Simulation summary

1. Cl1 Ga1 Te1 (Pnnm), gap: HSE06, wavelength: 589, thickness: 500: r2SCAN+rVV10 with independent particles and HSE06's gap, at 589 nm index of refraction at λ = 589 nm (if hν is below the direct bandgap) 2.60, Δn at 589 nm (for hν < direct E_g) 0.381
2. gallium arsenate (C2221), wavelength: 1064: at 1064 nm, r2SCAN carried to HSE06's gap by Miller's rule effective nonlinear optical coefficient at 1064 nm maximized over phase-matching directions 0.00 pm/V, NLO FOM d²/n³ (phase-matched, 1064 nm) 0.00 pm²/V², powder SHG coefficient at 1064 nm 0.19 pm/V, d_max at 1064 nm for E(2ω) ∥ E(ω) 0.26 pm/V
3. Ge1 Hf3 O8 (P2/c): r2SCAN, of the electrons alone, at long wavelengths refractive index n 2.137, double refraction 0.061
4. B2 MgPd: DFT (r2SCAN) E_f -0.7 eV per atom